Calculated properties

Crystal & Symmetry & System & Theory & Remark & Result \\
\hline
amorphous In-Zn-O with In:Zn = 2:1 & - & O atom (bonded to 3 In and 1 Zn at 1.98 to 2.27 Å), defect-free, quenched sample 6 & r2SCAN with semicore states & such values missed their lab check; a learned potential made the glass & oxygen-17 quadrupolar coupling C_Q -3.01 MHz \\
bulk CdTe (F-43m) in which 3.12% of the tellurium sites are occupied by antimony (impurity density 4.5×10²⁰ cm⁻³) & - & periodic array of neutral dopants, at the undoped r2SCAN+rVV10 lattice, no spin-orbit coupling & HSE06 on r2SCAN geometries & this method missed its lab check & energy upshift ΔE of the fundamental absorption edge 0.120 eV \\
amorphous In-Zn oxide (In:Zn = 1:2) & - & O atom (bonded to 1 In and 2 Zn; 2.59 Å from the defect) at interstitial H (charge -1; as H on metal; nearest metals In at 1.9 Å, Zn at 2.0 Å, In at 2.2 Å, In at 3.2 Å and In at 3.2 Å) & r2SCAN & such values missed their lab check; a learned potential made the glass; usually not the lowest form at this charge & oxygen-17 quadrupolar coupling C_Q 3.47 MHz; asymmetry ηQ of the quadrupole coupling tensor 0.42 \\
free-standing Hf0.5Zr0.5O2 slab (parent phase: monoclinic P21/c, orientation: (001), cation layers: 6) & - & Hf and Zr in alternate planes, 2×1 cell, bare, doped with 1 Be for Hf and 1 O vacancy per 53 Å² cell, dopants in the outermost cation layer at the face with the lower vacuum level before doping & one-shot HSE06 on r2SCAN+rVV10 orbitals and geometries & not checked against measurements; the k-mesh can miss a band edge & vacuum level minus VBM at the face whose vacuum level was higher before doping 8.49 eV; E_vac − E_VBM at the face with the lower vacuum level before doping 7.79 eV; electron affinity at the face with the higher vacuum level before doping 3.26 eV; EA of the face with the lower vacuum level before doping 2.55 eV; calculated electronic band gap (counting any surface states) 5.24 eV \\
monoclinic ZrO2 & - & O vacancy, threefold O site, neutral, 1e20 defects/cm³, averaged over directions & HSE06 (partly with r2SCAN force constants) + T-matrix and Boltzmann transport & the same calculation in r2SCAN missed its lab check; the change in the bonds probably reaches beyond the atoms calculated; the host's anharmonic force constants fit less well than usual; a lower structure may have been missed; this charge state may not be the stable one & κL at 200 K 14.5 W/(m K); κL at 400 K 7.34 W/(m K); κL at 600 K 5.16 W/(m K) \\
In adatom on Pt(100) & - & - & r2SCAN+rVV10 & this method missed its lab check on metal adatoms & adatom binding energy relative to the free atom (negative = bound) -4.857 eV \\
amorphous In-Ga-Zn oxide (In:Ga:Zn = 2:3:1) & - & O atom (neighbours Ga at 1.90 Å (which has 4 O), Zn at 2.03 Å (4 O), In at 2.08 Å (4 O), In at 2.41 Å (5 O); 2.58 Å from the defect) at an O vacancy (charge +2; the missing O was bonded to 4 In; nearest metals In at 2.0 Å, In at 2.3 Å, In at 2.3 Å, In at 2.4 Å and Ga at 3.8 Å) & r2SCAN ΔSCF & not checked against measurements; a learned potential made the glass; includes a lasting rearrangement of the glass; without the cell's charged background, about 0.2 eV higher per unit of positive charge & O 1s core-level shift (CLS) from the mean O binding energy in the pristine film 0.79 eV \\
reaction of TaBr3I2 with HI to form TaBr2I3 and HBr in the gas phase & - & - & transition-state theory with Eckart tunneling on r2SCAN-D4//ωB97X-D3(BJ) & the same calculation in ωB97M-V missed its lab check on rates & log₁₀ of the rate coefficient in cm³ molecule⁻¹ s⁻¹ at 100 °C in the high-pressure limit -16.5; log₁₀ of the rate coefficient in cm³ molecule⁻¹ s⁻¹ at 200 °C in the high-pressure limit -16.0; log₁₀ of the rate coefficient in cm³ molecule⁻¹ s⁻¹ at 300 °C in the high-pressure limit -15.6; log₁₀ of the rate coefficient in cm³ molecule⁻¹ s⁻¹ at 400 °C in the high-pressure limit -15.3 \\
amorphous Ga-Zn-O with Ga:Zn = 1:5 & - & O atom (bonded to 4 Zn; 3.21 Å from the defect) at an O vacancy holding one H (charge -1; as H on metal; the missing O was bonded to 1 Ga and 2 Zn; nearest metals Ga at 1.5 Å, Zn at 1.5 Å, Zn at 1.9 Å, Zn at 3.1 Å and Zn at 3.2 Å) & HSE06 on r2SCAN geometries & such values missed their lab check; a learned potential made the glass; it may ionize in a larger cell; metals trap two of the electrons, and in HSE06 such forms are almost never as stable as charge +1 & oxygen-17 quadrupolar coupling C_Q 1.79 MHz \\
hydroxylated α-cristobalite SiO2(101) (single silanols, 4.9 OH/nm²) & - & band of the Si-O stretch of OH bonded to Si (mixed with the bend of OH bonded to Si; motion of the slab's own bonds; 8 modes per cell) at the reacting site before the step O-H* + HfCl4 → O-HfCl3* + HCl, 1.6 nm² cell & PBEsol & not checked against measurements; rough, from few k-points & infrared intensity per cell, sum of the two in-plane polarizations 960 km/mol \\
one nitrogen atom introduced into the amorphous Ru80P20 structure & - & mean over cells, without zero-point energy & r2SCAN & not checked against measurements; a learned potential made the glass & solution energy per atom at the energetically most favourable site, relative to N2(g) 0.42 eV \\
fluorine incorporated in place of oxygen in an amorphous Ga-Zn-O network (Ga-to-Zn ratio of 1 to 1) & - & - & HSE06 (relaxed in HSE06) & a learned potential made the glass; not checked against measurements; some of its traps are shallow in r2SCAN, and may ionise in a larger cell & SD of the (+1/-1) CTL over sites 0.22 eV \\
clean (111) surface of iridium & - & band of the twist of CH2 bonded to two C (mixed with the bend of CH bonded to two C and Ru; wag of CH2 bonded to C and Ir; the lower in wavenumber of 2 such; one mode per cell) at the reacting site after the step Ru(EtCp)2 → C14H17Ru* + H* (Ru(EtCp)2 dissociates at a C-H bond of an ethyl's CH3), 1.0 nm² cell & r2SCAN+rVV10 & not checked against measurements; the product may have lower forms & infrared band strength per cell for out-of-plane polarisation 0.2 km/mol \\
monoclinic HfO2 & P2_1/c & substitutional Nb impurity at the Hf site complexed with an O vacancy (Nb_{Hf}–V_{O}), charge -1, spin 1, on the O site with 4 Hf at a mean 2.20 Å, about C1 symmetry, nucleus: Hf with 7 O at 2.04 to 2.28 Å, 3.32 Å from the atom with the most spin & HSE06 & hardly checked against measurements for such a metal; the isotropic part lacks core polarization & principal component of A(¹⁷⁷Hf) with the smallest absolute value 4.73 MHz; principal component of A(¹⁷⁷Hf) with the second-largest magnitude 5.15 MHz; hafnium-177 hyperfine interaction tensor eigenvalue farthest from zero 5.47 MHz \\
In substituting for P near the interface between Al2O3 and In-terminated InP(001) & - & 7.8 Å into the InP from interface 2, the lower cation-terminated (001) face of InP against Al2O3, at a site bonded to 4 In & HISS & one site in one model; a metastable level in HSE06; includes a wider rearrangement of the stack; its depth differs with its charge; the same calculation in HSE06 missed its lab check & trap energy ET − EV for the +4/+3 transition, with respect to the InP valence band 0.36 eV \\
4H-SiC & - & substitutional Cl impurity at the C site complexed with a substitutional vanadium impurity at the Si site, 4H polytype, charge +1, spin 3/2, on the quasi-cubic site of C and the quasi-cubic site of Si, about Cs symmetry, nucleus: V with 4 C at 1.98 to 2.43 Å and 1 Cl at 2.35 Å, part of the defect and with the most spin & HSE06 & not checked against measurements & CQ(⁵¹V) -3.86 MHz; asymmetry of the EFG tensor 0.10 \\
wurtzite AlN & P6_3mc & substitutional Ca impurity at the Al site complexed with a substitutional Ti impurity at the Al site (Ca_{Al}–Ti_{Al}), charge -1, spin 1/2, about Cs symmetry, nucleus: Al with 4 N at 1.84 to 1.90 Å, 3.16 Å from the atom with the most spin, mean of 2 alike & PBEsol on HSE06 geometries & the isotropic part lacks core polarization & ²⁷Al Fermi contact coupling A_iso 8.92 MHz; ²⁷Al dipolar hyperfine coupling b (A∥ = a_iso + 2b) 1.00 MHz \\
NiSi2 & Fm-3m & dissolved Y, rich limits set by the pure elements or spontaneous vacancies, ignoring other compounds & r2SCAN & this method missed its lab check; this route is in doubt & activation energy for Ni-vacancy-mediated diffusion at equilibrium under Ni-rich conditions, referenced to the most stable site 5.95 eV; equilibrium Ea for Ni-vacancy-assisted diffusion from the ground-state site, Si-rich 5.11 eV \\
cubic Ag & Fm-3m & in tension along [111], other stresses relaxed & PBEsol & not checked against measurements; in r2SCAN an instability sets in before the peak & engineering tensile strain at peak stress 22.5 % \\
CoCp2 → (CH3)3CNH2 thermal ALD of Co on Co(0001) & - & doses: 10 Pa for 2 s then 100 Pa for 10 s, with 5 s purges & a mean-field microkinetic model on rev-vdW-DF2 (worse than guessing on published processes) & this model missed its lab check; the model has no sink for the precursor's carbon, so any that stays limits growth; saturation is unsure, as dense layers rebuild the surface; no growth of Co, with solid C favoured; that may be false, as this functional puts deposition too far uphill & net growth per cycle (GPC) of Co at 100 °C 0.00 atoms/nm²; net growth per cycle (GPC) of Co at 200 °C 0.00 atoms/nm²; net growth per cycle (GPC) of Co at 300 °C 0.00 atoms/nm²; net growth per cycle (GPC) of Co at 400 °C 0.00 atoms/nm² \\
pristine anatase TiO2(001) & - & etch step COF2(g) → COF (on 1 O and 1 Ti) + F (on 1 Ti) (COF2 breaking its C-F bond), 1.28 nm² cell & rev-vdW-DF2//r2SCAN+rVV10 & not checked against measurements; a barrierless path may exist; a higher saddle may lie on the way; the path starts from an adduct; the saddle covers only a later part of the step; the saddle covers only part of the step; the surface is metastable, as it has a lower form & backward reaction barrier 0.98 eV \\
Hf0.5Zr0.5O2 (polar orthorhombic, No. 29) doped with Y and Ta on 6.25% and 6.25% of the cation sites respectively & - & clamped to the polar phase's (001) plane at 0% biaxial strain, in its own lowest orientation, one quasi-random Hf14Zr14Y2Ta2O64 cell & r2SCAN+rVV10 & not checked against measurements & calculated electronic band gap (counting any defect levels) 4.19 eV \\
zircon-type HfSiO4 & - & Si-on-Hf antisite defect complexed with a substitutional Ti impurity at the Hf site (Si_{Hf}–Ti_{Hf}), charge -1, spin 1/2, about Cs symmetry, nucleus: Si with 5 O at 1.69 to 1.94 Å and 1 Si at 2.55 Å, part of the defect, 3.31 Å from the atom with the most spin & HSE06 & the isotropic part lacks core polarization & smallest-magnitude principal value of the ²⁹Si hyperfine tensor -2.82 MHz; median-magnitude eigenvalue of A(²⁹Si) -3.20 MHz; silicon-29 hyperfine interaction along the principal axis of strongest coupling -5.29 MHz \\
polar Pca2₁ HfO2 containing Al on 12.5% of cation sites together with compensating O-site vacancies on 3.12% of O sites & - & (111) film at 0% biaxial strain, one quasi-random Hf28Al4O62 cell, uniform polarization reversal with the polar and spacer layers swapping roles & r2SCAN & the same calculation in r2SCAN+rVV10 missed its lab check; a more distorted form of the stress-free polar phase is lower; another path to the same state is lower; real films switch at far lower fields & intrinsic switching field from the maximum slope of the energy path, forward 6.8 MV/cm; intrinsic coercive field from the maximum slope of the switching path, backward 9.8 MV/cm \\